First-principles data

IrRu (I41/amd) by PBEsol → density of states within about 0.2 eV of the Fermi level 0.895 states/eV per atom, mean Fermi velocity 6.622 10⁵ m/s
Ag2GeS3 (Cc, monoclinic), -1.5% (001) biaxial strain by PBEsol (remark: doubtful: the gap is so narrow that the bands may be inverted) → electron effective mass 0.08 electron masses
MnFeB8 (P2/m, monoclinic) by WC → magnetic moment 0.05 μB per atom
AgNiRhCl6 (P-31m, trigonal) by M05-2X → largest spin moment on one atom 1.734 μB
CS2 (Pbcn), at 2 GPa by HSE06+D3 → electron effective mass 1.01 electron masses
Ca2ZnSO6 (R-3, rhombohedral) by LDA (remark: doubtful: it includes the strain energy of another functional's geometry) → formation energy -2.29 eV per atom
Al4SiO8 (C2/m, monoclinic) by rigid-ion Morse (force field) (remark: without LO-TO splitting) → highest zone-center phonon 971 cm⁻¹
Na2Li2SrP2 (R-3m, rhombohedral) by MACE-MPA-0 (machine-learned potential) → shear modulus (Hill average) 29.84 GPa, Young's modulus (Hill average) 72.34 GPa, elastic constant C11 93.82 GPa, elastic constant C12 27.12 GPa, elastic constant C13 18.49 GPa, elastic constant C33 67.57 GPa
ZrFe2In (P4/mmm, tetragonal) by LDA → volume 14.3 Å³ per atom
SrMgZnF6 (P312, trigonal), +1% biaxial strain parallel to (0001), zero out-of-plane strain by vdW-DF → calculated smallest direct gap 5.859 eV
BaTa4C6 (P4/mmm, tetragonal), +1% [110] uniaxial strain by SG4 → volume 14.8 Å³ per atom
Nb3CrAl2B2 (P3m1) by PBEsol → formation energy -0.34 eV per atom
LaScAl2O6 (P4/mmm), at 9 GPa by r2SCAN → lattice constant a 3.656 Å, lattice constant c 7.296 Å, density 5.685 g/cm³, mean distance to the nearest neighbour 1.960 Å, shortest distance from O to its first shell of neighbours 1.764 Å, longest distance from O to its first shell of neighbours 1.884 Å
Hf3NbO8 (P-4m2, tetragonal), -1.5% (001) biaxial strain by r2SCAN (remark: doubtful: the average over energy may be far from the value at the Fermi level itself, and can even change the other way) → density of states within about 0.4 eV of the Fermi level 0.306 states/eV per atom
PdPt3Se8 (R-3, rhombohedral) by GFN1-xTB (tight binding) → volume 19.8 Å³ per atom
LiRuO3 (R-3, rhombohedral) by HSE03 (remark: doubtful: the gap is so narrow that the bands may be crossed or inverted) → calculated band gap 0.10 eV
MgAu2SiS2Se2 (C2, monoclinic) by PBEsol → mean distance from the Au site to its 4 nearest neighbours 2.691 Å
NbGe2 (I4/mmm, tetragonal), +1.5% (001) biaxial strain by r2SCAN → volume 16.6 Å³ per atom
Cs2AgAuCl6 (I4/mmm, tetragonal), +0.8% [001] uniaxial strain by PBEsol (remark: doubtful) → mean electronic relative permittivity 9.866, long-wavelength refractive index (mean over directions) 3.141
ScRuAl5 (P4/mmm) by r2SCAN → bulk modulus 109 GPa
Ba2TiNbO6 (P4/mmm) by LDA → volume 12.9 Å³ per atom
C5H3IN2O2 (P1, triclinic), P = 4 GPa by r2SCAN+D3(BJ) → volume 10.5 Å³ per atom
YFeIn (C2/m, monoclinic), P = 8 GPa by MACE-MPA-0 (machine-learned potential) → volume 19.7 Å³ per atom
C12H8AuN5O3 (C2), +1.5% biaxial strain in the (001) plane by r2SCAN+D3(BJ) → calculated band gap 1.52 eV